At the RPBE ΔSCF on r2SCAN+rVV10 geometries level, a surface Ti atom (bonded to 7 Si, and to Ga and C of the adsorbate; level with the adsorbate-free surface's top heavy atom) beside reacted GaMe3 (split into C2H6Ga (on Si and Ti) and CH3 (on Si and Ti)) on bare TiSi$_2$ (001) substrate (C54 phase) (coverage 0.64 per nm²) (remark: its lab check passed, but had no case like this; the thin slab distorts; the surface is metastable, as it has a lower form; other products may be lower) shows a Ti 2p3/2 chemical shift referenced to the substrate's own Ti 2p3/2 line of 0.57 eV.

At the r2SCAN+rVV10 level, NH$_2$/NH-terminated β-Si$_3$N$_4$(0001) (6.0/6.0 per nm²) after swapping 2.0 NH$_2$ per nm² for Br (1.50 nm² cell) shows a ⟨q$_{Bader}$⟩ before modification, surface Si sites taking up 1 added Br of 3.22 e, a q_Si from Bader analysis, averaged over surface Si with 1 bonded added Br, after modification of 3.12 e, a d$_{bb}$(Si–N), mean over intact back bonds, before modification, surface Si bonded to 1 added Br of 1.723 angstrom and a mean bond distance from surface Si carrying 1 added Br to its back-bonded N neighbours, intact bonds, after modification of 1.708 angstrom.

According to HSE06 on r2SCAN geometries, a Zn atom (bonded to 5 O; 3.98 Å from the defect) at an O vacancy (charge 0; the missing O was bonded to 3 In and 1 Ga; nearest metals Ga at 1.4 Å, In at 1.9 Å, In at 2.2 Å, In at 2.6 Å and Ga at 3.4 Å) in glassy InGaZnO$_4$ (remark: such values missed their lab check; a learned potential made the glass) has a ⁶⁷Zn NQCC (C_Q) of 14.1 MHz.

At the r2SCAN+rVV10 level, RuO4 adsorbed on W(110), with half a layer of O in threefold hollows (2×1) (coverage 0.88 per nm², intact) (remark: at best metastable, as a reacted form is lower in r2SCAN+rVV10) shows a minimum O-W distance between adsorbate O and surface W of 1.89 angstrom and a largest change in Ru–O bond distance upon adsorption of 0.286 angstrom.

According to DD-RSH-CAM, a Si substitutional on Ta in Ta$_3$N$_5$ (space group Cmcm) (on the 8f site with 6 N neighbours at a mean 2.09 Å) has a Si–N nearest-neighbour bond length for charge +3 of 1.76 angstrom, a Si off-site displacement, q = +3 of 0.63 angstrom, a Si–N nearest-neighbour bond length for charge -1 of 1.74 angstrom and a Si off-site displacement, q = -1 of 0.22 angstrom.

According to r2SCAN+rVV10//rev-vdW-DF2, the decomposition of surface-bound O$_3$ to surface-bound O$_2$ and O on Ir(111) already carrying 9.7 O adatoms per nm² (1.03 nm² cell) (remark: the same calculation in rev-vdW-DF2 missed its lab check on clean surfaces' barriers; the layer rearranges into a higher form than its reference, and a lower one may exist; the search may have missed a lower arrangement of the layer; the barrier may be too low, as DFT didn't follow the whole path) has an E$_a$,rev (from separately adsorbed products) of 1.34 eV and a transition-state energy referenced to the vapor-phase reactant of -1.91 eV.

According to r2SCAN-D4//PBE0-D3(BJ), the gas-phase reaction ZrCl(OH)3 → Zr(OH)3 + Cl (remark: not checked against measurements) has a bond strength as the dissociation enthalpy at T = 298 K of 498.6 kJ mol⁻¹.

At the ωB97M-V/C-PCM//B3LYP-D4 level, Ge–Si bond cleavage in GeH(GeH$_3$)$_2$-SiH$_3$ (a cluster model of SiGe) by HF$_2$⁻ in aqueous solution (3 further explicit waters, etchant at 1 mol/L, direct path with no adduct) (remark: this method missed its lab check; no saddle was found, so a constrained structure stands in for it) shows a ΔG‡ of the first step (concerted Ge–F formation and Ge–Si cleavage) measured from the separated reactants at 25 °C of 181.2 kJ mol⁻¹.